Relaxed structures from a DFT study of Sc on B's site at the coherent twin boundary on (111) in BAs (F-43m); a rotation twin

They can include metastable forms, forms that only their symmetry keeps from distorting, and reference structures, such as a clean host or a free molecule. Many lattices were held, and may come from another functional. Learned potentials proposed many of the starting structures, and made any amorphous part.

A periodic cell with the fault and a point defect at one site (144 As, 143 B and 1 Sc atoms), relaxed in r2SCAN:
288
Lattice="10.1538 -5.8623 0 0 11.7246 0 0 0 33.2042" pbc="T T T"
As 10.149 -5.851 2.025
As 5.066 -2.913 2.036
As 8.418 -2.888 1.961
As 3.387 0.011 2.025
As 6.765 0.021 2.033
As 1.691 2.945 2.022
As 8.47 2.949 2.036
As 5.118 2.974 1.961
As 0 5.886 2.038
As 3.383 5.886 2.038
As 6.771 5.884 2.033
As 1.691 8.837 2.052
B 10.085 -3.872 2.605
B 3.452 1.99 2.605
B 6.756 -3.888 2.723
B 5.078 -0.961 2.732
B 8.457 -0.954 2.718
B 6.781 1.974 2.723
B 1.691 4.895 2.713
B 5.08 4.908 2.718
B 8.459 4.901 2.732
B 0.011 7.841 2.738
B 3.372 7.841 2.738
B 1.691 -0.933 2.775
As 9.792 -3.839 4.602
As 3.745 2.024 4.603
As 5.078 -0.981 4.812
As 8.441 -0.932 4.802
As 6.842 1.963 4.812
As 1.691 4.878 4.784
As 5.096 4.93 4.802
As 8.459 4.881 4.812
As 0.027 7.847 4.817
As 3.356 7.847 4.817
As 6.695 7.826 4.812
As 1.692 -0.792 4.871
B 6.765 -1.951 5.505
B 3.347 -1.908 5.509
B 10.086 -1.944 5.463
B 5.206 0.956 5.503
B 8.507 1.007 5.501
B 3.452 3.918 5.464
B 6.772 3.911 5.505
B 1.692 6.841 5.509
B 8.332 6.818 5.503
B 5.03 6.869 5.501
B 0.037 9.816 5.509
Sc 1.691 1.955 5.826
As 6.762 -1.979 7.583
As 10.138 -2.005 7.585
As 5.084 0.948 7.589
As 8.468 0.949 7.577
As 3.4 3.857 7.585
As 6.777 3.883 7.583
As 10.149 3.878 7.592
As 1.692 6.813 7.581
As 5.07 6.812 7.577
As 8.455 6.81 7.589
As 3.389 9.74 7.592
As 1.693 0.799 7.915
B 8.446 -2.968 8.285
B 6.776 -0.027 8.28
B 5.093 2.894 8.286
B 8.467 2.895 8.283
B 0.008 5.829 8.272
B 3.377 5.829 8.272
B 6.763 5.835 8.28
B 1.693 8.768 8.288
B 5.073 8.757 8.283
B 3.447 -0.079 8.388
B 1.692 2.862 8.351
B 10.092 5.784 8.387
As 8.461 -2.965 10.384
As 6.776 -0.031 10.38
As 1.693 2.908 10.423
As 5.079 2.897 10.384
As 8.461 2.896 10.381
As 0.003 5.83 10.374
As 3.384 5.83 10.374
As 6.764 5.831 10.38
As 1.693 8.766 10.387
As 5.08 8.758 10.381
As 3.423 -0.051 10.454
As 10.117 5.811 10.454
B 6.771 -1.986 11.077
B 10.148 -1.98 11.087
B 1.693 0.935 11.101
B 5.099 0.949 11.107
B 8.465 0.944 11.074
B 3.391 3.882 11.087
B 6.769 3.877 11.077
B 10.147 3.859 11.107
B 1.693 6.809 11.073
B 5.075 6.806 11.074
B 8.441 6.811 11.107
B 3.393 9.721 11.107
As 6.769 -1.981 13.147
As 8.465 0.948 13.147
As 6.771 3.881 13.147
As 1.693 6.809 13.145
As 5.076 6.811 13.146
As 10.151 -1.98 13.153
As 1.693 0.947 13.163
As 5.09 0.954 13.165
As 3.39 3.882 13.153
As 8.451 6.817 13.165
As 0 9.732 13.165
As 3.387 9.732 13.165
B 10.151 -3.934 13.842
B 5.08 -1.004 13.842
B 8.46 -1.003 13.839
B 3.389 1.928 13.842
B 6.778 1.93 13.845
B 1.693 4.858 13.837
B 5.08 4.859 13.839
B 8.461 4.858 13.842
B 0.002 7.782 13.845
B 3.385 7.782 13.845
B 6.763 7.793 13.845
B 1.693 10.715 13.845
As 5.079 -0.999 15.91
As 8.462 -0.999 15.909
As 0 1.933 15.91
As 3.387 1.933 15.91
As 6.775 1.934 15.912
As 1.694 4.863 15.907
As 5.079 4.864 15.909
As 8.462 4.863 15.91
As 0.002 7.79 15.912
As 3.385 7.79 15.912
As 6.766 7.796 15.912
As 1.694 10.723 15.912
B 8.46 -2.952 16.597
B 3.386 -0.021 16.597
B 6.771 -0.02 16.598
B 1.693 2.91 16.597
B 5.08 2.911 16.597
B 8.465 2.91 16.6
B 0.001 5.839 16.599
B 3.386 5.839 16.599
B 6.77 5.842 16.598
B 1.693 8.77 16.599
B 5.076 8.772 16.6
B 0 11.703 16.597
As 8.462 -2.946 18.666
As 3.386 -0.015 18.666
As 6.77 -0.015 18.667
As 1.693 2.916 18.666
As 5.079 2.916 18.666
As 8.464 2.916 18.668
As 0.001 5.845 18.667
As 3.385 5.845 18.667
As 6.77 5.847 18.667
As 1.693 8.777 18.667
As 5.077 8.778 18.668
As 0.001 11.71 18.666
B 6.769 -1.968 19.354
B 1.693 0.963 19.353
B 5.078 0.963 19.354
B 8.463 0.963 19.354
B 0 3.893 19.354
B 3.385 3.893 19.354
B 6.77 3.894 19.354
B 1.693 6.824 19.354
B 5.077 6.825 19.354
B 8.462 6.825 19.354
B 0.001 9.756 19.354
B 3.385 9.756 19.354
As 6.77 -1.962 21.423
As 1.693 0.969 21.422
As 5.077 0.969 21.422
As 8.462 0.969 21.423
As 0 3.9 21.423
As 3.385 3.9 21.423
As 6.77 3.9 21.423
As 1.693 6.831 21.422
As 5.077 6.831 21.423
As 8.462 6.831 21.422
As 0.001 9.762 21.422
As 3.385 9.762 21.422
B 5.077 -0.984 22.11
B 8.462 -0.984 22.11
B 0 1.947 22.11
B 3.385 1.947 22.11
B 6.769 1.947 22.11
B 1.692 4.878 22.11
B 5.077 4.878 22.11
B 8.462 4.878 22.11
B 0 7.809 22.11
B 3.384 7.809 22.11
B 6.769 7.809 22.11
B 1.692 10.74 22.11
As 5.076 -0.978 24.177
As 8.461 -0.979 24.177
As 0 1.953 24.177
As 3.384 1.953 24.177
As 6.769 1.953 24.177
As 1.692 4.884 24.177
As 5.077 4.884 24.177
As 8.462 4.884 24.177
As 0 7.815 24.177
As 3.384 7.815 24.177
As 6.769 7.815 24.177
As 1.692 10.746 24.176
B 8.461 -2.932 24.867
B 0.001 0 24.865
B 3.383 0 24.865
B 6.769 -0.001 24.865
B 1.692 2.931 24.867
B 5.076 2.931 24.867
B 8.462 2.93 24.865
B -0.001 5.862 24.866
B 3.384 5.862 24.866
B 6.769 5.862 24.865
B 1.692 8.793 24.866
B 5.076 8.793 24.865
As 5.075 -2.925 26.955
As 8.461 -2.925 26.957
As 0.001 0.007 26.954
As 3.382 0.007 26.954
As 6.768 0.006 26.955
As 1.691 2.939 26.957
As 5.076 2.937 26.957
As 8.462 2.937 26.955
As -0.001 5.869 26.956
As 3.384 5.869 26.956
As 6.769 5.868 26.955
As 1.691 8.799 26.957
B 6.767 -3.901 27.648
B 1.692 -0.97 27.649
B 5.073 -0.968 27.643
B 8.46 -0.969 27.649
B 6.77 1.961 27.648
B 1.692 4.894 27.649
B 5.077 4.893 27.649
B 8.464 4.894 27.643
B 0 1.962 27.65
B 3.383 1.962 27.65
B 0 7.823 27.65
B 3.384 7.823 27.65
As 6.766 -3.895 29.713
As 1.691 -0.965 29.716
As 5.07 -0.962 29.705
As 8.458 -0.964 29.714
As -0.001 1.967 29.716
As 3.383 1.967 29.716
As 6.77 1.967 29.713
As 1.691 4.901 29.715
As 5.078 4.899 29.714
As 8.466 4.9 29.705
As -0.001 7.828 29.717
As 3.383 7.828 29.717
B 8.46 -4.872 30.399
B 3.383 -1.942 30.402
B 6.757 -1.935 30.388
B 1.691 0.99 30.406
B 5.077 0.99 30.399
B 8.461 0.99 30.405
B -0.001 3.925 30.401
B 3.383 3.925 30.401
B 6.779 3.927 30.389
B 1.691 6.854 30.409
B 5.075 6.853 30.405
B 0 9.783 30.402
As 6.748 -1.927 32.45
As 6.787 3.935 32.45
As 8.457 -4.863 32.467
As 3.381 -1.938 32.472
As 10.149 -1.932 32.469
As 1.691 0.991 32.476
As 5.078 0.999 32.467
As 8.461 0.995 32.477
As 3.387 3.93 32.469
As 1.691 6.862 32.482
As 5.075 6.857 32.477
As 0.001 9.787 32.472
B 8.431 -2.895 33.117
B 5.105 2.967 33.117
B 10.149 -5.848 33.16
B 5.07 -2.913 33.164
B 3.388 0.014 33.16
B 6.765 0.02 33.161
B 8.466 2.95 33.164
B 1.691 2.95 33.157
B 0 5.882 33.168
B 3.383 5.882 33.168
B 6.771 5.882 33.161
B 1.691 8.817 33.176

A periodic cell with the fault and a point defect at one site (144 As, 143 B and 1 Sc atoms), relaxed in r2SCAN:
288
Lattice="10.1538 -5.8623 0 0 11.7246 0 0 0 33.2042" pbc="T T T"
As 8.432 -2.912 1.979
As 3.395 -0.005 2.035
As 6.77 0.004 2.036
As 1.695 2.94 2.034
As 5.111 2.95 1.98
As 8.468 2.931 2.036
As 0 5.86 2.036
As 3.39 5.859 2.036
As 6.773 5.866 2.036
As 10.149 5.858 2.034
As 1.695 8.757 1.98
As 5.075 8.793 2.036
B 6.765 -3.905 2.728
B 10.106 -3.879 2.658
B 5.083 -0.979 2.734
B 8.458 -0.973 2.728
B 3.437 1.983 2.658
B 6.779 1.958 2.728
B 1.695 4.889 2.733
B 5.085 4.889 2.728
B 8.461 4.884 2.733
B 0.002 7.81 2.728
B 3.388 7.809 2.728
B 1.695 10.69 2.659
As 9.845 -3.729 4.684
As 3.696 2.132 4.684
As 1.695 10.394 4.686
As 5.081 -0.978 4.81
As 8.43 -0.934 4.815
As 10.137 1.905 4.815
As 6.824 1.962 4.815
As 1.694 4.888 4.809
As 5.112 4.927 4.815
As 8.461 4.885 4.809
As 3.407 7.767 4.815
As 6.718 7.825 4.815
Sc 1.693 0.981 5.439
B 6.766 -1.95 5.509
B 10.109 -1.879 5.508
B 5.167 0.981 5.508
B 8.464 0.978 5.509
B 10.115 3.832 5.508
B 6.776 3.911 5.509
B 3.434 3.982 5.508
B 1.695 6.834 5.509
B 5.079 6.84 5.509
B 8.376 6.843 5.508
B 3.427 9.693 5.508
As 8.458 -4.881 7.592
As 6.766 -1.951 7.586
As 10.15 -1.953 7.592
As 5.083 0.981 7.593
As 8.463 0.978 7.585
As 3.392 3.909 7.592
As 6.775 3.911 7.587
As 1.694 6.834 7.587
As 5.078 6.839 7.585
As 0.003 9.765 7.592
As 3.385 9.765 7.593
As 1.694 0.977 7.881
B 8.458 -2.928 8.285
B 6.773 0.003 8.284
B 5.083 2.934 8.286
B 8.465 2.929 8.284
B -0.001 5.862 8.284
B 3.389 5.862 8.284
B 6.769 5.865 8.284
B 1.694 8.788 8.285
B 5.077 8.791 8.284
B 3.418 -0.019 8.352
B 1.694 2.968 8.351
B 10.123 5.844 8.351
As 8.464 -2.932 10.383
As 3.411 -0.015 10.43
As 6.774 -0.001 10.382
As 5.076 2.93 10.384
As 8.46 2.928 10.382
As 1.693 2.961 10.429
As 10.129 5.847 10.429
As 0 5.865 10.381
As 3.387 5.866 10.382
As 6.766 5.861 10.382
As 1.693 8.795 10.383
As 5.08 8.79 10.382
B 6.771 -1.956 11.077
B 10.146 -1.944 11.096
B 1.693 0.977 11.089
B 5.091 0.978 11.096
B 8.463 0.977 11.077
B 3.394 3.918 11.096
B 6.768 3.907 11.077
B 10.149 3.895 11.096
B 1.693 6.841 11.076
B 5.078 6.839 11.078
B 8.448 6.841 11.096
B 3.39 9.757 11.096
As 6.769 -1.955 13.147
As 8.462 0.976 13.147
As 6.77 3.907 13.147
As 1.693 6.838 13.147
As 5.078 6.838 13.147
As 10.148 -1.95 13.157
As 1.693 0.976 13.154
As 5.085 0.979 13.157
As 3.392 3.912 13.157
As 8.455 6.842 13.157
As 0 9.762 13.157
As 3.386 9.762 13.157
B 6.765 -3.907 13.842
B 10.151 -3.908 13.839
B 5.078 -0.979 13.838
B 8.458 -0.976 13.842
B 3.388 1.955 13.839
B 6.774 1.955 13.841
B 1.693 4.885 13.838
B 5.082 4.887 13.842
B 8.461 4.884 13.838
B 0 7.811 13.841
B 3.385 7.811 13.841
B 1.692 10.744 13.839
As 6.767 -3.908 15.909
As 5.078 -0.978 15.907
As 8.459 -0.977 15.909
As 0 1.953 15.908
As 3.386 1.954 15.908
As 6.772 1.954 15.909
As 1.693 4.885 15.907
As 5.08 4.885 15.909
As 8.461 4.883 15.907
As 0.001 7.812 15.909
As 3.385 7.813 15.909
As 1.693 10.745 15.908
B 8.46 -2.932 16.596
B 3.385 -0.001 16.594
B 6.769 -0.001 16.597
B 1.692 2.93 16.594
B 5.079 2.931 16.596
B 8.463 2.929 16.597
B 0 5.86 16.597
B 3.386 5.86 16.597
B 6.77 5.862 16.597
B 1.692 8.79 16.596
B 5.076 8.792 16.597
B 0 11.723 16.595
As 8.462 -2.932 18.664
As 3.385 -0.002 18.663
As 6.769 -0.001 18.665
As 1.693 2.93 18.664
As 5.077 2.93 18.664
As 8.462 2.93 18.665
As 0 5.86 18.665
As 3.385 5.861 18.665
As 6.77 5.861 18.665
As 1.693 8.792 18.664
As 5.076 8.793 18.665
As 0 11.723 18.664
B 6.769 -1.955 19.352
B 1.692 0.975 19.351
B 5.076 0.976 19.352
B 8.461 0.975 19.353
B 0 3.906 19.352
B 3.385 3.907 19.352
B 6.769 3.907 19.352
B 1.692 6.838 19.352
B 5.077 6.838 19.353
B 8.462 6.838 19.352
B 0 9.769 19.352
B 3.384 9.769 19.353
As 6.769 -1.956 21.421
As 1.692 0.975 21.42
As 5.077 0.975 21.421
As 8.462 0.975 21.421
As 0 3.906 21.42
As 3.384 3.906 21.42
As 6.769 3.906 21.421
As 1.692 6.838 21.421
As 5.077 6.838 21.421
As 8.462 6.837 21.42
As 0 9.769 21.42
As 3.385 9.769 21.421
B 5.077 -0.979 22.109
B 8.462 -0.979 22.108
B 0 1.952 22.108
B 3.384 1.952 22.108
B 6.769 1.952 22.109
B 1.692 4.883 22.108
B 5.077 4.883 22.108
B 8.461 4.883 22.108
B 0 7.815 22.108
B 3.384 7.815 22.109
B 6.77 7.814 22.108
B 1.692 10.746 22.108
As 5.077 -0.979 24.176
As 8.462 -0.98 24.176
As 0.001 1.952 24.175
As 3.385 1.952 24.175
As 6.769 1.952 24.176
As 1.693 4.883 24.175
As 5.077 4.883 24.176
As 8.462 4.883 24.175
As 0.001 7.814 24.176
As 3.385 7.815 24.176
As 6.77 7.814 24.176
As 1.693 10.745 24.175
B 8.462 -2.934 24.865
B 3.384 -0.002 24.864
B 6.77 -0.002 24.865
B 1.692 2.928 24.864
B 5.077 2.929 24.866
B 8.462 2.928 24.865
B 0 5.86 24.864
B 3.385 5.86 24.865
B 6.769 5.86 24.864
B 1.692 8.791 24.866
B 5.077 8.791 24.865
B 0.001 11.723 24.864
As 8.462 -2.933 26.956
As 0.002 -0.001 26.953
As 3.384 -0.001 26.954
As 6.77 -0.002 26.954
As 1.693 2.927 26.953
As 5.078 2.929 26.957
As 8.463 2.929 26.954
As 0 5.86 26.954
As 3.386 5.86 26.954
As 6.77 5.861 26.954
As 1.693 8.791 26.957
As 5.077 8.791 26.955
B 1.693 -0.978 27.65
B 5.076 -0.978 27.644
B 8.462 -0.979 27.649
B 0.001 1.952 27.649
B 3.385 1.952 27.65
B 6.771 1.952 27.649
B 1.693 4.881 27.644
B 5.078 4.884 27.649
B 8.465 4.885 27.644
B 0.001 7.814 27.649
B 3.386 7.814 27.649
B 6.77 7.814 27.649
As 6.769 -3.909 29.714
As 1.694 -0.978 29.717
As 5.075 -0.976 29.707
As 8.462 -0.977 29.714
As 0.002 1.952 29.716
As 3.386 1.952 29.717
As 6.773 1.954 29.715
As 1.694 4.88 29.706
As 5.08 4.885 29.714
As 8.467 4.886 29.706
As 0.002 7.813 29.715
As 3.386 7.813 29.715
B 8.463 -4.887 30.401
B 3.387 -1.956 30.401
B 6.763 -1.951 30.393
B 1.694 0.976 30.408
B 5.08 0.975 30.401
B 8.464 0.976 30.406
B 0.002 3.908 30.401
B 3.386 3.907 30.401
B 6.78 3.912 30.393
B 1.694 6.828 30.393
B 5.079 6.838 30.406
B 0.001 9.769 30.401
As 8.461 -4.883 32.47
As 10.152 -1.953 32.47
As 6.757 -1.946 32.456
As 1.695 0.976 32.481
As 5.082 0.979 32.47
As 8.464 0.977 32.477
As 3.391 3.908 32.47
As 6.786 3.916 32.456
As 1.695 6.822 32.457
As 5.079 6.839 32.477
As 0.004 9.766 32.47
As 3.386 9.766 32.47
B 8.441 -2.918 33.129
B 5.103 2.944 33.13
B 1.695 8.766 33.13
B 5.076 -2.931 33.165
B 3.39 -0.002 33.166
B 6.77 0.002 33.165
B 1.695 2.934 33.165
B 8.467 2.932 33.165
B 0.001 5.859 33.164
B 3.388 5.858 33.165
B 6.774 5.864 33.165
B 0 11.723 33.165

A periodic cell with the fault and a point defect at one site (144 As, 143 B and 1 Sc atoms), relaxed in r2SCAN:
288
Lattice="10.1538 -5.8623 0 0 11.7246 0 0 0 33.2042" pbc="T T T"
As 5.076 -2.931 2.052
As 8.462 -2.933 2.052
As 3.384 0 2.055
As 6.769 -0.001 2.055
As 1.692 2.93 2.055
As 5.076 2.93 2.055
As 8.46 2.93 2.052
As 0.001 5.861 2.052
As 3.384 5.862 2.055
As 6.768 5.861 2.052
As 10.153 5.861 2.055
As 1.692 8.794 2.052
B 6.769 -3.909 2.739
B 1.692 -0.977 2.746
B 5.076 -0.977 2.746
B 8.463 -0.979 2.744
B 0.001 1.953 2.746
B 3.384 1.953 2.747
B 6.768 1.953 2.746
B 1.693 4.884 2.746
B 5.076 4.884 2.746
B 8.459 4.883 2.744
B 0 7.815 2.739
B 3.384 7.818 2.744
As 5.076 -0.977 4.818
As 8.463 -0.98 4.816
As -0.001 1.952 4.819
As 3.383 1.953 4.821
As 6.768 1.952 4.819
As 1.692 4.884 4.819
As 5.075 4.884 4.818
As 8.458 4.882 4.816
As -0.001 7.815 4.807
As 3.384 7.818 4.816
As 6.768 7.815 4.807
As 1.691 10.747 4.819
B 3.384 -1.951 5.511
B 6.77 -1.959 5.501
B 1.692 0.976 5.514
B 5.075 0.976 5.514
B 8.464 0.976 5.501
B 0.003 3.905 5.511
B 3.384 3.906 5.514
B 6.765 3.905 5.511
B 10.151 3.904 5.502
B 1.689 6.841 5.502
B 5.078 6.841 5.501
B 8.457 6.838 5.501
As 3.383 -1.953 7.585
As 6.772 -1.961 7.569
As 1.687 0.973 7.589
As 5.079 0.973 7.589
As 8.466 0.975 7.569
As 0.001 3.906 7.585
As 3.383 3.912 7.589
As 6.765 3.905 7.585
As 10.148 3.902 7.569
As 1.688 6.844 7.569
As 5.078 6.844 7.569
As 8.453 6.837 7.569
B 5.078 -2.929 8.27
B 8.462 -2.937 8.269
B 3.383 0.004 8.284
B 6.784 -0.011 8.254
B 1.695 2.927 8.284
B 5.071 2.927 8.284
B 8.458 2.926 8.269
B 0.003 5.862 8.27
B 3.383 5.88 8.254
B 6.763 5.861 8.269
B 10.136 5.851 8.254
B 1.688 8.796 8.27
As 6.8 -0.02 10.337
As 10.12 5.842 10.337
As 3.383 5.899 10.337
As 5.081 -2.929 10.364
As 8.46 -2.939 10.364
As 3.383 -0.021 10.395
As 1.674 2.94 10.394
As 5.092 2.94 10.395
As 8.46 2.924 10.364
As 0.004 5.865 10.364
As 6.762 5.865 10.363
As 1.685 8.795 10.364
B 6.776 -1.965 11.066
B 10.139 -1.947 11.076
B 1.619 0.935 11.069
B 5.146 0.935 11.069
B 8.473 0.974 11.066
B 6.781 3.915 11.076
B 10.144 3.897 11.066
B 3.383 3.989 11.069
B 8.447 6.836 11.066
B 1.686 6.85 11.066
B 5.08 6.851 11.066
B 3.383 9.753 11.076
Sc 3.384 1.953 12.795
As 6.814 -2.01 13.14
As 10.151 -1.954 13.144
As 1.34 0.773 13.145
As 5.427 0.774 13.146
As 8.531 0.964 13.14
As 6.77 3.908 13.144
As 10.107 3.853 13.14
As 3.384 4.312 13.146
As 8.391 6.826 13.14
As 1.667 6.906 13.14
As 5.1 6.905 13.14
As 3.384 9.767 13.144
B 10.023 -3.908 13.848
B 5.141 -1.091 13.848
B 8.468 -0.982 13.832
B 6.898 1.954 13.848
B 8.453 4.881 13.832
B 1.626 4.997 13.848
B 5.142 4.997 13.848
B -0.001 7.816 13.834
B 3.383 7.824 13.833
B 6.768 7.816 13.834
B 1.627 10.634 13.848
As 3.385 1.954 15.713
As 6.769 -3.908 15.907
As 10.143 -3.907 15.909
As 5.082 -0.987 15.909
As 8.466 -0.979 15.906
As 6.78 1.955 15.909
As 1.686 4.894 15.909
As 5.084 4.894 15.909
As 8.458 4.883 15.906
As 0 7.816 15.907
As 3.385 7.82 15.907
As 1.688 10.737 15.909
B 3.385 0.031 16.545
B 1.72 2.915 16.545
B 5.05 2.915 16.545
B 8.458 -2.931 16.601
B 6.774 -0.003 16.59
B 10.152 0.003 16.601
B 8.466 2.931 16.601
B 3.385 5.867 16.59
B 6.771 5.865 16.601
B 10.15 5.86 16.59
B 1.69 8.79 16.601
B 5.079 8.79 16.601
As 3.386 0.006 18.63
As 1.698 2.929 18.63
As 5.073 2.929 18.63
As 8.461 -2.93 18.668
As 0.002 0.001 18.662
As 6.77 0 18.662
As 8.463 2.932 18.668
As -0.001 5.863 18.668
As 3.385 5.862 18.662
As 6.772 5.863 18.668
As 1.693 8.792 18.669
As 5.077 8.792 18.668
B 3.385 -1.946 19.346
B 1.698 0.98 19.337
B 5.074 0.98 19.337
B 0.007 3.904 19.345
B 3.386 3.903 19.338
B 6.764 3.905 19.345
B 8.464 -4.885 19.355
B 6.769 -1.953 19.355
B 8.461 0.977 19.355
B 1.694 6.838 19.355
B 5.077 6.839 19.355
B 0.001 9.772 19.356
As 8.464 -4.885 21.425
As 3.386 -1.95 21.419
As 6.77 -1.952 21.425
As 1.696 0.979 21.414
As 5.076 0.979 21.414
As 8.462 0.978 21.425
As 0.004 3.907 21.419
As 3.386 3.906 21.414
As 6.768 3.907 21.419
As 1.694 6.839 21.425
As 5.078 6.839 21.425
As 0.002 9.772 21.425
B 6.77 -3.908 22.114
B 1.694 -0.974 22.111
B 5.077 -0.974 22.111
B 8.465 -0.978 22.112
B 0.004 1.954 22.111
B 3.386 1.955 22.109
B 6.768 1.954 22.111
B 1.695 4.884 22.111
B 5.076 4.884 22.111
B 8.461 4.885 22.112
B 0.001 7.817 22.114
B 3.386 7.819 22.112
As 6.771 -3.907 24.184
As 1.694 -0.975 24.182
As 5.078 -0.975 24.182
As 8.464 -0.976 24.183
As 0.003 1.955 24.182
As 3.386 1.955 24.181
As 6.769 1.955 24.182
As 1.694 4.885 24.182
As 5.077 4.885 24.182
As 8.462 4.886 24.183
As 0.001 7.817 24.184
As 3.386 7.818 24.183
B 5.078 -2.929 24.875
B 8.463 -2.931 24.874
B 0.001 0.001 24.874
B 3.386 0.002 24.875
B 6.77 0.001 24.874
B 1.694 2.932 24.875
B 5.077 2.932 24.875
B 8.462 2.932 24.875
B 0.002 5.863 24.875
B 3.386 5.863 24.874
B 6.769 5.863 24.874
B 1.693 8.795 24.874
As 5.078 -2.93 26.968
As 8.462 -2.931 26.968
As 0 0.001 26.968
As 3.385 0.001 26.968
As 6.77 0.001 26.968
As 1.693 2.932 26.968
As 5.077 2.932 26.968
As 8.462 2.932 26.968
As 0.001 5.863 26.968
As 3.385 5.863 26.968
As 6.77 5.863 26.968
As 1.693 8.795 26.968
B 6.77 -3.908 27.664
B 1.693 -0.976 27.664
B 5.078 -0.976 27.664
B 8.462 -0.976 27.664
B 0.001 1.955 27.664
B 3.385 1.955 27.665
B 6.769 1.955 27.664
B 1.693 4.886 27.664
B 5.077 4.886 27.664
B 8.462 4.886 27.664
B 0.001 7.817 27.664
B 3.385 7.817 27.664
As 6.769 -3.908 29.732
As 1.692 -0.976 29.732
As 5.077 -0.976 29.732
As 8.462 -0.977 29.733
As 0 1.954 29.732
As 3.385 1.955 29.733
As 6.769 1.954 29.732
As 1.693 4.886 29.732
As 5.077 4.886 29.732
As 8.462 4.886 29.732
As 0 7.817 29.733
As 3.385 7.817 29.732
B 8.462 -4.885 30.423
B 3.385 -1.953 30.423
B 6.769 -1.954 30.423
B 1.692 0.978 30.424
B 5.077 0.978 30.424
B 8.462 0.977 30.423
B 0.001 3.908 30.422
B 3.385 3.909 30.424
B 6.769 3.909 30.422
B 1.693 6.84 30.423
B 5.077 6.84 30.423
B 0 9.771 30.423
As 8.461 -4.886 32.495
As 3.385 -1.953 32.494
As 6.77 -1.954 32.495
As 1.692 0.977 32.496
As 5.077 0.977 32.496
As 8.462 0.976 32.495
As 0.001 3.908 32.494
As 3.384 3.908 32.496
As 6.768 3.908 32.494
As 1.692 6.839 32.495
As 5.077 6.839 32.495
As 0 9.77 32.495
B 5.077 -2.931 33.185
B 8.463 -2.932 33.185
B 0 -0.001 33.187
B 3.385 0 33.187
B 6.77 0 33.186
B 1.693 2.931 33.187
B 5.077 2.931 33.186
B 8.461 2.931 33.185
B 0.001 5.861 33.185
B 3.385 5.863 33.186
B 6.769 5.861 33.185
B 1.693 8.794 33.185
